{"compound": "SnSi4C5", "space_group": "P3m1", "method": "DFT (r2SCAN)", "mean atomic volume [Å³ per atom]": 11.4}
{"compound": "ordered Sn₀.₁₂₅Ge₀.₁₂₅Si₀.₇₅", "space_group": "R3m", "system": "(0001) biaxial strain, ε = +3.6%", "method": "DFT (r2SCAN)", "remark": "without LO-TO splitting", "highest Γ-point phonon frequency [cm-1]": 468}
{"compound": "NiCuAl2", "space_group": "P4/mmm", "system": "-1.5% biaxial strain in the (110) plane", "method": "MACE-MPA-0 (machine-learned potential)", "mean atomic volume [Å³ per atom]": 12.3}
{"compound": "WVC₂", "space_group": "Pmm2", "system": "+3% (001) biaxial strain, out-of-plane dimension fixed", "method": "DFT-PBEsol", "mean distance to the closest neighbouring atom [angstrom]": 2.180, "smallest first-neighbour distance of carbon [angstrom]": 2.180, "longest C–neighbour distance in the first coordination sphere [angstrom]": 2.209}
{"compound": "CuTi", "space_group": "Cmcm", "observed": "Cu0.5Ti0.5 (alloy, amorphous): Debye temperature 326 K (calorimetric, melt-spun ribbon, from low-temperature T^3 term, pulse calorimetry); CuTi (amorphous): Poisson's ratio 0.36 (293 K); CuTi (amorphous): Young's modulus 100 GPa", "method": "PET-MAD-S 1.6 (machine-learned potential)", "remark": "doubtful: it relaxed to a cell whose proportions differ from the given one's by over 8%", "VRH shear modulus G [GPa]": 36.58, "Hill-averaged Young's modulus [GPa]": 99.80, "Hill-averaged Poisson ratio": 0.364, "polycrystalline longitudinal sound velocity [km s⁻¹]": 5.130, "transverse elastic wave velocity in the polycrystal [km s⁻¹]": 2.373, "Debye temperature from elastic constants [K]": 328.3}
{"compound": "Ba₄PbHf₅O₁₅", "space_group": "P4/mmm", "method": "MACE-MPA-0 (machine-learned potential)", "mean atomic volume [Å³ per atom]": 14.8}
{"compound": "SrMg₄Hf", "space_group": "P6̄m2", "method": "SevenNet-l3i5 (machine-learned potential)", "enthalpy of formation [eV atom⁻¹]": 0.15}
{"compound": "Ag", "space_group": "R-3m", "method": "rev-vdW-DF2", "DOS near E_F (about ±0.2 eV) [states/eV per atom]": 0.276, "average v_F [10⁵ m/s]": 13.44, "ΔE vs. BCC [meV per atom]": -27.10}
{"compound": "NiCu₂Al", "space_group": "R3̄m", "method": "vdW-DF-cx", "mean atomic volume [Å³ per atom]": 12.1}
{"compound": "CdPbAs₂", "space_group": "P4̄m2", "system": "P = 4 GPa", "method": "DFT (LDA)", "remark": "doubtful", "DOS near E_F (about ±0.2 eV) [states/eV per atom]": 0.150}
{"compound": "Au₃Sn", "space_group": "P6̄m2", "system": "P = 5 GPa", "method": "AM05", "mean atomic volume [Å³ per atom]": 18.3}
{"compound": "KLaZr2O6", "space_group": "Pmma", "system": "-0.75% biaxial strain in the (001) plane", "method": "DFT-PBE", "mean atomic volume [Å³ per atom]": 14.1}
{"compound": "In4PAs2Sb", "space_group": "P3m1", "method": "DFT (r2SCAN)", "computed electronic band gap [eV]": 0.00}
{"compound": "Sc₂SeTe₂", "system": "2D slab", "method": "HSEsol", "remark": "doubtful", "E_vac − E_VBM [eV]": 5.77}
{"compound": "Ca₃Zr₃Sn₂C₂", "space_group": "P4̄m2", "method": "PET-MAD-S 1.6 (machine-learned potential)", "enthalpy of formation [eV atom⁻¹]": -0.50}
{"compound": "sodium ferrate", "space_group": "Cmcm", "system": "magnetic moments reversed on every other (001) plane", "method": "DFT-PBE", "mean atomic volume [Å³ per atom]": 14.2}